Calculated properties

r2SCAN+rVV10 run on Na_1 on Rh(111) (remark: this method missed its lab check on barriers; the slab's magnetism may be an artefact) finished: lowest hopping diffusion barrier = 0.013 eV
PBEsol on r2SCAN geometries run on VN (vanadium(III) nitride) [P-6m2, no. 187], Ta diffusing by the vacancy mechanism, on V's site, paired with a vacancy of V (remark: not checked against measurements) finished: vacancy–solute binding energy, positive for attraction = 0.63 eV
LC-ωPBE-D3(BJ)/SMD//B3LYP-D4 run on the aqueous cleavage of the Si-C bond of Si(OH)3-CF3 (a cluster model of a low-k film, as made or after a plasma) by OH⁻, 3 further explicit waters, etchant at 1 mol/L, associative path (remark: this method missed its lab check) finished: overall free-energy barrier ΔG‡ (25 °C, largest climb from the reactants or any earlier minimum) = 51.3 kJ mol⁻¹, log10 of the pseudo-first-order Eyring rate constant per bond in s⁻¹ at 25 °C and 1 mol/L etchant = 3.8
r2SCAN meta-GGA run on wurtzite ZnO [P63mc], In on Zn's site next to Na on Zn's site, charge 0, Cs symmetry, atom: the defect's Na, with 4 O as neighbours finished: maximum eigenvalue of the atom's 3×3 on-site Hessian block (all other atoms frozen) = 8.06 eV/Å², on-site IFC (intermediate axis, other atoms fixed) = 7.54 eV/Å², on-site IFC (softest axis, other atoms fixed) = 5.72 eV/Å²
HSE06 hybrid DFT run on amorphous HfO2/amorphous Al2O3 heterostructure, O atom (bonded to 3 Al at 1.75 to 1.93 Å; 1.2 Å from the defect's centre; 3.1 Å into the amorphous Al2O3 from the interface) at an O vacancy (charge +2; 3.1 Å into the amorphous Al2O3 from the interface) in a stack (remark: one small model of the interface; atoms move off their sites; the defect has rebonded away from its first site) finished: IAO atomic charge of oxygen in the electronic ground state = -0.89 e
DFT (PBEsol) run on Mn impurity at the bcc-Mo Σ13(510)[001] STGB, one solute atom per 0.76 nm² (remark: only its sign in r2SCAN was checked against measurements) finished: ΔW_sep per solute atom (Rice-Wang), as-cleaved solute site, negative for embrittlement = -0.03 eV
r2SCAN meta-GGA run on MoSi2 [I4/mmm], dissolved Ga, rich limits set by the pure elements or spontaneous vacancies, ignoring other compounds (remark: this method missed its lab check; may not be converged with the cell's size; this route is in doubt) finished: equilibrium Ea for Si-vacancy-assisted diffusion from the ground-state site, Mo-rich = 2.49 eV, Si-rich equilibrium activation enthalpy of diffusion via V_Si, with its most stable site as the zero of energy = 3.20 eV
HSE06 hybrid DFT run on hexagonal lanthanum sesquioxide [P-3m1, no. 164], Ni-on-La substitution, charge 0, spin 3/2, about C3v symmetry, nucleus: Ni with 4 O at 1.86 to 1.94 Å, part of the defect and with the most spin (remark: transition-metal guests' couplings missed their lab check; much of the isotropic part may be the PAW potential's error; the orbital term is left out, and may be large) finished: nickel-61 hyperfine coupling tensor eigenvalue closest to zero = 35.5 MHz, ⁶¹Ni A-tensor principal value (middle by magnitude) = 35.5 MHz, ⁶¹Ni principal hyperfine coupling constant (largest in magnitude) = 98.6 MHz, ⁶¹Ni core-polarisation contact hyperfine term = 65.3 MHz
r2SCAN on r2SCAN+rVV10 geometries run on bare NiSi(010), in the setting Pnma, whose b is the shortest axis, Hf atom (bonded to 4 I, and to 3 Si and 4 Ni of the surface) of intact adsorbed HfI4, coverage 0.89 per nm² (remark: the thin slab distorts; the surface is metastable, as it has a lower form; partly dissociated, with a bond stretched by over 18%; at best metastable, as a reacted form is lower) finished: ground-state q_Bader(Hf) = 1.69 e, final-state Bader charge of Hf, including the core-hole charge = 1.21 e, core-hole-induced increase in the adsorbate's Bader electron count (overestimates CT) = 1.31
LAK on r2SCAN geometries run on Ga2O3 in the amorphous phase, O atom (bonded to 3 Ga; 3.68 Å from the defect) at an O vacancy holding one H (charge -1; as H on metal; the missing O was bonded to 3 Ga; nearest metals Ga at 2.0 Å, Ga at 2.0 Å, Ga at 2.6 Å, Ga at 2.7 Å and Ga at 3.0 Å) (remark: such values missed their lab check; a learned potential made the glass; metals trap two of the electrons) finished: C_Q (e²qQ/h) of ¹⁷O = 5.07 MHz
DFT (PBEsol) run on Pt(111) with a 0.25 ML chlorine adlayer (remark: the clean slab's structure differs between functionals; the added element's arrangement is assumed) finished: workfunction = 5.21 eV
DLPNO-CCSD(T)/CBS//B3LYP-D4 plus ωB97M-V/SMD solvation run on reaction of the F⁻ anion with Si(OH)F2–OSiH3 (model compound for SiO2) that cleaves the Si–O linkage in water, 4 further explicit waters, etchant at 1 mol/L, associative path (remark: this method missed its lab check; the change with temperature is unreliable) finished: log10 of the pseudo-first-order Eyring rate constant per bond in s⁻¹ at 80 °C and 1 mol/L etchant = 1.2
r2SCAN+rVV10 run on parallel bilayer of H-WTe2 on SnS2 in AbC BcB stacking, sites lettered from the bottom, anions in capitals, strained to a common lattice (remark: not checked against measurements; rough, as the gap is nearly or fully closed) finished: energy relative to AbC AbA stacking = -12.84 meV per unit cell, vdW gap d_vdW (atomic plane to atomic plane) = 3.273 angstrom, electrostatic potential step Δφ across the slab (vacuum above minus below) = 174.5 mV, frequency of the shearing vibration between rigid layers = 17.5 cm⁻¹, rigid-layer breathing mode frequency = 28.2 cm⁻¹, sheet density of electrons donated by the lower layer to the upper layer = -6.50 ×10¹² cm⁻²
LAK on r2SCAN geometries run on amorphous phase of In-Ga-Zn-O with 2:3:1 cation stoichiometry, Ga atom (bonded to 5 O; 3.96 Å from the defect) at an O vacancy holding one H (charge -1; as H on metal; the missing O was bonded to 2 In, 1 Ga and 1 Zn; nearest metals In at 1.7 Å, Zn at 2.2 Å, Ga at 2.3 Å, In at 3.1 Å and Ga at 3.4 Å) (remark: such values missed their lab check; a learned potential made the glass; it may ionize in a larger cell; metals trap two of the electrons, and in HSE06 such forms are almost never as stable as charge +1) finished: ⁷¹Ga QCC (C_Q) = -10.0 MHz
r2SCAN meta-GGA run on amorphous In-Zn oxide (In:Zn = 1:2), O atom (bonded to 2 In and 2 Zn; 3.96 Å from the defect) at an O vacancy (charge 0; the missing O was bonded to 2 In and 1 Zn; nearest metals Zn at 1.6 Å, In at 1.7 Å, In at 1.8 Å, In at 3.3 Å and Zn at 3.6 Å) (remark: such values missed their lab check; a learned potential made the glass) finished: C_Q (e²qQ/h) of ¹⁷O = 3.35 MHz, electric-field-gradient (EFG) asymmetry η = 0.57
r2SCAN meta-GGA run on NbSi2 (niobium disilicide) [P6222, no. 180], free-standing 1.62 nm thick (10-10) film, 23 atomic layers, both faces Si-terminated and cut 0.66 Å above the next Si layer, 300 K, current along [1-210], by projection on atomic spheres finished: layer-resolved ballistic conductance fraction (layer 19 from the top, Si plane) = 1.0 %, layer-resolved ballistic conductance fraction (layer 20 from the top, Si plane) = 0.8 %, layer-resolved ballistic conductance fraction (layer 21 from the top, Nb plane) = 12.8 %, layer-resolved ballistic conductance fraction (layer 22 from the top, Si plane) = 0.8 %, layer-resolved ballistic conductance fraction (layer 23 from the top, Si plane) = 3.4 %